| Crystal | Space group | System | Theory | Remark | Result |
|---|---|---|---|---|---|
| (110)-oriented In2CuAgTe2Se2 surface | C2 | Te termination above In, from the bulk band edges | r2SCAN+rVV10 | - | EA 4.85 eV |
| monoclinic HfO2 | - | strontium-on-hafnium substitution adjacent to a silicon-on-hafnium substitution (Sr_Hf–Si_Hf) | HSE06 hybrid DFT | the host may rearrange around Si_Hf–Sr_Hf(+1); a lower state of Si_Hf–Sr_Hf(+1) may be missing; shallow levels aren't counted | highest charge state in which the defect is stable 1 e |
| (110)-oriented Fe4TbP12 surface | Im-3 | 2 P termination above Fe2P2 | r2SCAN meta-GGA | - | work function φ 4.94 eV |
| ordered Cd0.5Zn0.5Te | I-42d | tellurium on the cadmium site (Te_Cd) | HSE06 hybrid DFT | - | (2+/1+) defect level above the top of the valence band 0.12 eV; (2+/1+) defect level below the bottom of the conduction band 1.76 eV; (1+/0) defect level above the top of the valence band 0.43 eV; (1+/0) defect level below the bottom of the conduction band 1.45 eV; (0/1−) defect level above the top of the valence band 1.49 eV; (0/1−) defect level below the bottom of the conduction band 0.39 eV |